Relaxed structures from a DFT study of Na on Cd's site at the Te core of the 30° Shockley partial in CdTe (F-43m)

They can include metastable forms and reference structures, such as a clean host or a free molecule. Learned potentials proposed many of the starting structures, and made any amorphous part.

The defect in the dipole's cell (Cd287NaTe288, charge +2, net moment 1 μB), relaxed in r2SCAN:
576
Lattice="24.8616 -22.7179 1.0841 23.4425 22.7179 -1.3517 0 0 18.5481" pbc="T T T"
Cd 33.159 11.82 -0.656
Cd 17.1 11.792 -0.562
Te 17.135 14.649 -0.555
Te 27.869 7.078 -0.458
Cd 22.484 8.001 -0.459
Cd 30.527 8.039 -0.528
Te 22.48 10.844 -0.493
Te 30.499 10.867 -0.543
Cd 25.155 11.794 -0.488
Te 25.18 14.636 -0.456
Cd 19.827 15.57 -0.47
Cd 27.853 15.592 -0.496
Cd 27.94 4.248 -0.367
Te 19.896 18.419 -0.381
Te 27.911 18.432 -0.403
Cd 22.588 19.379 -0.352
Cd 25.477 0.463 -0.166
Cd 33.461 0.511 -0.151
Te 14.626 -0.736 -0.022
Cd 31.09 -3.343 0.089
Te 36.622 -4.19 0.191
Cd 36.601 -7.074 0.309
Te 17.769 -8.058 0.363
Cd 14.971 -3.567 0.386
Cd 12.396 -7.239 0.637
Cd 39.335 -3.379 0.605
Te 9.704 -8.076 0.758
Te 12.341 -4.426 0.826
Cd 7.152 -3.373 0.871
Te 39.596 -0.503 0.92
Te 47.625 -0.496 0.884
Cd 44.968 0.463 0.931
Te 7.249 -0.527 1.161
Cd 4.594 0.491 1.153
Te 4.848 3.321 1.337
Cd 7.546 4.283 1.303
Cd 39.952 4.362 1.329
Te 7.669 7.126 1.427
Te 39.931 7.164 1.415
Cd 10.391 8.052 1.492
Cd 37.226 0.751 1.565
Te 37.248 3.506 1.64
Cd 34.527 8.106 1.635
Cd 13.068 11.82 1.622
Te 15.767 7.08 1.698
Te 34.523 10.919 1.655
Te 13.305 3.108 1.825
Te 31.886 7.105 1.787
Cd 18.444 8.007 1.805
Te 18.454 10.857 1.763
Te 26.494 10.852 1.832
Cd 21.136 11.789 1.824
Cd 29.162 11.811 1.784
Te 21.169 14.636 1.847
Te 29.173 14.645 1.823
Te 21.225 3.288 1.907
Cd 15.852 4.239 1.877
Cd 23.904 4.224 1.95
Cd 31.92 4.283 1.866
Te 23.841 7.063 1.866
Cd 26.511 8.015 1.859
Cd 23.85 15.585 1.867
Cd 26.604 19.397 1.936
Te 29.29 3.288 1.957
Te 23.922 18.428 1.956
Te 18.664 -0.503 2.059
Cd 21.365 0.455 2.088
Te 26.832 -0.495 2.16
Te 34.85 -0.499 2.178
Cd 29.487 0.463 2.153
Cd 27.043 -3.327 2.349
Cd 24.402 -18.447 2.447
Te 24.369 -4.26 2.359
Te 32.486 -4.254 2.422
Cd 19 -3.332 2.401
Cd 13.748 0.413 2.425
Te 21.722 -19.426 2.52
Te 24.48 -15.612 2.527
Cd 27.167 -14.662 2.493
Te 27.183 -11.819 2.512
Cd 29.868 -10.88 2.526
Te 21.785 -8.039 2.537
Te 29.85 -8.031 2.476
Cd 24.459 -7.097 2.468
Cd 32.536 -7.114 2.534
Cd 35.179 -3.365 2.473
Cd 19.177 -14.634 2.628
Te 35.238 -11.809 2.618
Cd 21.827 -10.871 2.565
Te 37.949 -8.026 2.643
Te 19.15 -11.813 2.675
Cd 16.429 -7.167 2.704
Te 16.379 -4.34 2.682
Cd 40.649 -7.143 2.846
Cd 13.774 -10.918 2.867
Te 13.764 -8.101 2.944
Te 40.706 -4.277 2.925
Cd 43.421 -3.364 3.023
Cd 8.402 -7.124 3.101
Te 8.426 -4.294 3.207
Cd 11.081 -3.302 3.159
Te 43.607 -0.516 3.236
Cd 40.99 0.506 3.245
Te 11.176 -0.496 3.331
Cd 8.606 0.633 3.411
Te 3.314 -0.482 3.478
Cd 0.65 0.479 3.487
Te 41.187 3.31 3.632
Te 8.981 3.415 3.63
Cd 38.589 8.085 3.75
Cd 11.778 4.233 3.895
Te 11.701 7.081 3.861
Te 35.897 7.2 3.942
Cd 35.849 4.403 3.971
Cd 14.396 7.987 4.012
Te 14.408 10.855 3.955
Cd 33.172 11.832 3.988
Te 19.823 7.093 4.137
Cd 30.528 8.041 4.11
Te 22.484 10.861 4.148
Te 30.51 10.87 4.095
Cd 17.094 11.779 4.077
Te 17.132 14.637 4.083
Te 17.288 3.309 4.18
Te 33.273 3.317 4.19
Te 27.87 7.076 4.178
Cd 22.502 8.022 4.183
Cd 25.16 11.806 4.153
Te 25.182 14.646 4.184
Cd 19.824 15.561 4.167
Cd 27.856 15.606 4.15
Te 27.918 18.446 4.249
Te 25.273 3.29 4.281
Cd 27.933 4.244 4.266
Cd 19.951 4.264 4.255
Te 19.895 18.412 4.254
Cd 22.589 19.371 4.28
Te 22.766 -0.482 4.418
Cd 25.44 0.459 4.445
Te 30.85 -0.505 4.483
Cd 17.568 0.514 4.487
Cd 33.466 0.512 4.487
Cd 28.398 -18.439 4.747
Te 20.344 -4.258 4.732
Te 28.412 -4.261 4.677
Cd 23.009 -3.308 4.664
Cd 31.091 -3.341 4.724
Te 25.713 -19.406 4.764
Cd 20.431 -18.446 4.845
Te 28.498 -15.6 4.813
Cd 23.155 -14.658 4.849
Cd 31.197 -14.665 4.83
Te 31.213 -11.813 4.85
Cd 25.838 -10.879 4.827
Te 25.808 -8.038 4.787
Cd 20.434 -7.093 4.85
Cd 28.486 -7.104 4.786
Te 36.618 -4.195 4.829
Te 14.978 -0.547 4.783
Te 20.476 -15.618 4.936
Te 23.158 -11.823 4.879
Cd 33.905 -10.885 4.936
Te 33.91 -8.02 4.866
Cd 36.597 -7.079 4.946
Cd 17.808 -10.893 5.007
Te 17.777 -8.069 5.017
Cd 15.039 -3.355 4.996
Te 15.129 -11.819 5.175
Cd 39.331 -3.381 5.243
Cd 12.415 -7.163 5.269
Te 9.733 -8.063 5.405
Te 12.417 -4.345 5.396
Cd 7.142 -3.288 5.533
Te 47.605 -0.502 5.52
Te 39.594 -0.504 5.557
Cd 44.952 0.464 5.568
Te 7.37 -0.451 5.739
Cd 12.434 0.386 5.764
Cd 4.694 0.503 5.787
Te 4.91 3.335 5.96
Cd 7.621 4.276 5.967
Cd 39.95 4.358 5.966
Te 7.668 7.118 6.078
Te 39.933 7.16 6.054
Cd 37.226 0.751 6.204
Te 13.025 3.183 6.229
Cd 10.387 7.987 6.204
Te 37.245 3.507 6.278
Te 15.73 6.994 6.346
Cd 34.531 8.105 6.271
Te 34.531 10.919 6.295
Cd 13.064 11.813 6.261
Cd 15.731 4.117 6.407
Te 31.889 7.106 6.424
Cd 18.407 7.962 6.444
Te 18.433 10.82 6.401
Cd 29.172 11.821 6.419
Cd 31.921 4.284 6.501
Te 23.857 7.08 6.506
Cd 26.526 8.028 6.497
Te 26.503 10.864 6.469
Cd 21.114 11.768 6.464
Te 21.157 14.619 6.486
Te 29.185 14.655 6.46
Cd 23.838 15.575 6.506
Te 21.287 3.294 6.584
Te 29.291 3.29 6.59
Cd 23.952 4.247 6.607
Te 23.91 18.419 6.595
Cd 26.586 19.397 6.572
Te 18.858 -0.512 6.803
Te 26.823 -0.49 6.772
Te 34.851 -0.498 6.817
Cd 21.511 0.468 6.781
Cd 29.48 0.463 6.779
Te 24.37 -4.258 6.981
Cd 27.041 -3.32 6.982
Cd 24.396 -18.445 7.085
Cd 27.157 -14.653 7.126
Te 27.175 -11.812 7.149
Te 29.846 -8.026 7.112
Cd 24.458 -7.096 7.1
Te 32.484 -4.248 7.06
Cd 35.178 -3.365 7.11
Cd 19.006 -3.344 7.065
Te 21.717 -19.426 7.158
Te 24.473 -15.61 7.164
Cd 21.828 -10.866 7.199
Cd 29.859 -10.875 7.156
Te 21.784 -8.034 7.165
Cd 32.531 -7.106 7.168
Cd 19.18 -14.642 7.265
Te 35.247 -11.86 7.255
Te 19.156 -11.822 7.313
Te 37.946 -8.035 7.28
Cd 16.426 -7.128 7.336
Te 16.368 -4.31 7.31
Cd 13.773 -10.89 7.501
Cd 40.646 -7.148 7.482
Te 13.76 -8.072 7.577
Te 40.704 -4.282 7.56
Cd 8.409 -7.094 7.729
Cd 43.421 -3.368 7.658
Cd 11.13 -3.328 7.721
Te 8.45 -4.263 7.835
Te 43.602 -0.52 7.875
Cd 40.986 0.504 7.884
Te 3.31 -0.479 8.063
Cd 0.648 0.483 8.103
Cd 8.695 0.507 8.093
Te 11.393 -0.557 8.154
Te 8.96 3.321 8.307
Te 41.183 3.308 8.27
Cd 38.588 8.087 8.383
Cd 11.719 4.11 8.547
Te 11.71 6.993 8.534
Cd 35.848 4.404 8.611
Te 35.897 7.201 8.582
Te 14.402 10.84 8.59
Cd 33.172 11.832 8.622
Cd 14.385 7.974 8.65
Cd 30.536 8.045 8.747
Te 30.511 10.872 8.732
Cd 17.089 11.772 8.712
Te 17.128 14.631 8.718
Te 17.165 3.264 8.762
Te 33.271 3.32 8.828
Te 19.799 7.052 8.769
Te 27.879 7.084 8.816
Cd 22.479 7.998 8.816
Te 22.474 10.842 8.782
Cd 25.15 11.795 8.788
Te 25.177 14.637 8.82
Cd 19.82 15.56 8.804
Cd 27.85 15.598 8.785
Te 25.307 3.293 8.93
Cd 19.854 4.209 8.861
Cd 27.96 4.255 8.91
Te 19.892 18.41 8.892
Te 27.911 18.438 8.878
Cd 22.586 19.373 8.919
Cd 17.364 0.447 9.018
Te 14.679 -0.616 9.066
Te 22.861 -0.495 9.095
Te 30.84 -0.501 9.117
Cd 25.517 0.466 9.103
Cd 33.458 0.513 9.121
Te 28.406 -4.256 9.313
Cd 23.034 -3.326 9.304
Te 25.726 -19.403 9.389
Cd 28.416 -18.435 9.354
Te 28.489 -15.595 9.442
Te 25.804 -8.031 9.424
Cd 28.483 -7.101 9.423
Te 20.373 -4.276 9.377
Cd 31.086 -3.337 9.362
Cd 20.424 -18.445 9.482
Cd 23.154 -14.652 9.487
Cd 31.176 -14.643 9.464
Te 23.155 -11.817 9.516
Te 31.209 -11.797 9.479
Cd 25.834 -10.872 9.467
Cd 33.904 -10.878 9.549
Te 33.91 -8.016 9.493
Cd 20.445 -7.107 9.492
Te 36.619 -4.195 9.464
Te 20.476 -15.617 9.577
Cd 17.81 -10.897 9.638
Te 17.785 -8.075 9.633
Cd 36.598 -7.079 9.581
Cd 14.988 -3.357 9.638
Te 15.128 -11.816 9.802
Cd 12.406 -7.161 9.912
Cd 39.332 -3.382 9.879
Te 9.725 -8.065 10.033
Te 12.368 -4.349 10.047
Te 47.611 -0.501 10.145
Cd 7.14 -3.309 10.171
Te 39.593 -0.505 10.197
Cd 44.956 0.462 10.2
Te 7.296 -0.468 10.352
Cd 4.638 0.514 10.376
Te 4.881 3.34 10.59
Cd 7.582 4.291 10.607
Cd 39.95 4.361 10.604
Te 7.654 7.133 10.695
Te 39.931 7.163 10.689
Cd 37.223 0.749 10.84
Cd 10.363 8.029 10.812
Te 13.12 3.2 10.884
Te 37.247 3.505 10.915
Cd 34.532 8.112 10.912
Te 34.528 10.926 10.935
Cd 13.068 11.813 10.898
Te 15.757 7.062 10.991
Te 18.445 10.845 11.038
Cd 15.771 4.212 11.053
Cd 31.928 4.289 11.144
Te 23.851 7.075 11.139
Te 31.891 7.11 11.065
Cd 18.441 7.993 11.081
Cd 26.521 8.025 11.131
Te 26.5 10.861 11.105
Cd 21.128 11.782 11.098
Cd 29.168 11.819 11.054
Te 21.164 14.63 11.122
Te 29.181 14.653 11.097
Cd 23.845 15.583 11.142
Te 21.261 3.295 11.187
Te 29.299 3.293 11.238
Cd 23.932 4.24 11.227
Te 23.917 18.426 11.232
Cd 26.598 19.396 11.207
Te 18.8 -0.504 11.331
Te 26.846 -0.491 11.441
Cd 13.541 0.387 11.397
Cd 21.462 0.467 11.36
Cd 29.5 0.467 11.432
Te 34.846 -0.498 11.451
Te 24.374 -4.26 11.638
Cd 27.046 -3.324 11.627
Cd 24.394 -18.443 11.705
Te 29.846 -8.023 11.747
Cd 24.461 -7.096 11.746
Te 32.483 -4.25 11.693
Cd 35.177 -3.364 11.745
Cd 19.014 -3.32 11.677
Te 21.716 -19.427 11.789
Te 24.475 -15.609 11.798
Cd 27.159 -14.652 11.765
Te 27.177 -11.811 11.784
Cd 21.828 -10.87 11.842
Cd 29.861 -10.872 11.796
Te 21.788 -8.038 11.812
Cd 32.532 -7.11 11.802
Cd 19.178 -14.636 11.905
Te 35.241 -11.831 11.874
Te 37.947 -8.033 11.914
Te 16.39 -4.334 11.891
Te 19.152 -11.816 11.954
Cd 16.435 -7.155 11.951
Cd 13.775 -10.905 12.133
Cd 40.647 -7.147 12.118
Te 13.77 -8.088 12.201
Te 40.705 -4.281 12.197
Cd 43.42 -3.366 12.295
Cd 8.409 -7.107 12.361
Cd 11.099 -3.289 12.377
Te 8.439 -4.278 12.476
Te 43.607 -0.518 12.511
Cd 40.991 0.507 12.519
Cd 8.609 0.633 12.625
Te 3.302 -0.479 12.683
Te 11.179 -0.486 12.736
Cd 0.639 0.479 12.738
Te 41.188 3.31 12.906
Te 8.945 3.413 12.932
Cd 38.592 8.088 13.022
Cd 11.725 4.263 13.11
Cd 35.852 4.404 13.248
Te 11.689 7.11 13.151
Te 35.9 7.201 13.218
Te 14.407 10.865 13.232
Cd 14.389 8 13.304
Cd 33.173 11.849 13.264
Te 17.248 3.319 13.37
Te 19.823 7.096 13.413
Cd 30.532 8.051 13.385
Te 22.486 10.862 13.42
Te 30.514 10.881 13.369
Cd 17.095 11.782 13.353
Cd 25.162 11.806 13.427
Te 17.132 14.64 13.356
Cd 19.825 15.564 13.442
Cd 27.856 15.6 13.426
Te 33.277 3.318 13.468
Cd 19.916 4.264 13.493
Cd 27.939 4.252 13.545
Te 27.875 7.084 13.452
Cd 22.503 8.023 13.456
Te 25.183 14.646 13.459
Te 19.893 18.414 13.528
Te 27.91 18.441 13.526
Te 25.282 3.294 13.562
Cd 22.586 19.375 13.554
Te 15.031 -0.575 13.718
Te 22.8 -0.483 13.713
Cd 17.593 0.53 13.671
Cd 25.468 0.464 13.734
Te 30.852 -0.503 13.765
Cd 33.468 0.512 13.765
Cd 23.012 -3.31 13.943
Te 25.698 -19.406 14.02
Cd 28.376 -18.429 13.979
Te 20.346 -4.262 14.013
Te 28.413 -4.259 13.955
Cd 31.093 -3.341 14
Cd 20.431 -18.445 14.118
Te 28.494 -15.593 14.078
Cd 23.156 -14.657 14.125
Cd 31.19 -14.65 14.11
Te 31.212 -11.8 14.115
Cd 25.84 -10.878 14.108
Te 25.809 -8.037 14.066
Te 33.911 -8.016 14.129
Cd 20.437 -7.096 14.126
Cd 28.487 -7.104 14.064
Te 36.62 -4.192 14.099
Te 20.477 -15.617 14.213
Te 23.159 -11.822 14.156
Cd 33.907 -10.88 14.192
Cd 36.598 -7.076 14.216
Cd 15.055 -3.351 14.197
Cd 17.808 -10.885 14.28
Te 17.775 -8.06 14.277
Te 15.13 -11.815 14.44
Cd 12.425 -7.167 14.529
Cd 39.333 -3.379 14.515
Te 12.442 -4.345 14.621
Te 9.738 -8.044 14.673
Cd 7.142 -3.342 14.819
Te 39.599 -0.503 14.834
Te 47.615 -0.5 14.788
Cd 44.96 0.464 14.838
Te 7.293 -0.485 14.924
Cd 4.62 0.494 15.005
Cd 12.755 0.503 14.969
Te 4.832 3.327 15.208
Cd 7.518 4.306 15.23
Cd 39.955 4.361 15.241
Te 7.669 7.141 15.343
Te 39.934 7.163 15.327
Te 13.022 3.26 15.386
Cd 37.231 0.752 15.481
Cd 10.4 8.027 15.526
Cd 34.53 8.106 15.544
Cd 13.063 11.827 15.541
Te 37.251 3.508 15.554
Cd 15.683 4.151 15.579
Te 15.734 7.027 15.628
Te 34.53 10.921 15.567
Te 31.888 7.106 15.699
Cd 18.407 7.979 15.717
Te 18.442 10.835 15.675
Te 26.518 10.876 15.741
Cd 21.123 11.776 15.737
Cd 29.186 11.852 15.69
Te 29.224 14.691 15.731
Te 21.256 3.298 15.836
Cd 31.92 4.284 15.777
Te 23.86 7.083 15.778
Cd 26.529 8.039 15.769
Te 21.162 14.626 15.76
Cd 23.842 15.58 15.78
Cd 26.581 19.403 15.847
Te 29.29 3.289 15.869
Cd 23.927 4.247 15.872
Te 23.908 18.424 15.869
Te 18.835 -0.52 16.023
Cd 21.494 0.474 16.043
Te 26.822 -0.491 16.069
Te 34.855 -0.498 16.093
Cd 29.48 0.463 16.064
Te 24.37 -4.259 16.264
Te 32.487 -4.25 16.333
Cd 19.003 -3.357 16.342
Cd 27.043 -3.322 16.261
Te 21.718 -19.425 16.429
Cd 24.398 -18.445 16.353
Te 24.477 -15.611 16.437
Cd 27.163 -14.659 16.404
Te 27.182 -11.817 16.425
Cd 29.867 -10.877 16.435
Te 21.783 -8.034 16.445
Te 29.851 -8.028 16.387
Cd 24.459 -7.098 16.381
Cd 32.536 -7.11 16.439
Cd 35.182 -3.365 16.384
Cd 19.18 -14.635 16.541
Te 35.241 -11.824 16.518
Cd 21.829 -10.867 16.477
Te 19.153 -11.814 16.589
Te 37.948 -8.021 16.552
Cd 16.427 -7.127 16.595
Te 16.348 -4.301 16.553
Cd 13.776 -10.899 16.769
Te 13.763 -8.08 16.841
Cd 40.649 -7.14 16.755
Te 40.707 -4.275 16.834
Cd 43.423 -3.362 16.932
Cd 8.451 -7.023 16.998
Cd 11.326 -3.31 17.006
Te 8.576 -4.178 17.099
Te 43.613 -0.515 17.15
Cd 40.995 0.507 17.158
Te 3.312 -0.475 17.34
Cd 7.952 0.718 17.342
Cd 0.647 0.481 17.38
Te 12.029 -0.545 17.494
Te 8.813 3.299 17.525
Te 41.19 3.311 17.544
Cd 38.589 8.088 17.657
Te 11.706 7.022 17.801
Cd 35.848 4.404 17.884
Te 35.897 7.201 17.854
Cd 14.331 8.007 17.916
Te 14.417 10.873 17.864
Te 17.121 3.344 18.008
Na 11.725 3.966 17.98
Te 19.803 7.065 18.041
Te 33.273 3.318 18.102
Cd 19.837 4.224 18.119
Cd 17.507 0.596 18.219
Te 25.283 3.29 18.197
Te 22.81 -0.489 18.38
Te 30.844 -0.505 18.395
Cd 28.4 -18.444 18.64
Te 28.41 -4.262 18.589
Cd 23.029 -3.318 18.578
Te 25.71 -19.405 18.666
Te 28.496 -15.604 18.719
Cd 31.188 -14.652 18.745
Cd 25.841 -10.879 18.744
Te 25.808 -8.037 18.701
Cd 28.488 -7.106 18.699
Te 20.364 -4.274 18.655
Cd 20.433 -18.444 18.758
Cd 23.159 -14.656 18.763
Te 23.159 -11.821 18.791
Te 31.216 -11.801 18.757
Cd 33.91 -10.872 18.829
Te 33.913 -8.009 18.77
Cd 20.437 -7.111 18.769
Te 20.479 -15.616 18.851
Cd 17.805 -10.884 18.913
Te 15.126 -11.815 19.077
